Simulation summary

r²SCAN gives the hydrogen–lanthanum complex (H<sub>i</sub>–La<sub>Zr</sub>) in HfZrO<sub>4</sub> (HZO) (space group Pc) (polar orthorhombic phase, Hf and Zr in alternate (001) planes, charge 0, C1 symmetry, local vibrational mode: the 2nd highest of 2, a bend or wag of H across its bond to O) a share of the mode's kinetic energy (on the defect's H) of 0.91 and a share of the mode's kinetic energy (on an O 0.97 Å from the defect's H) of 0.04.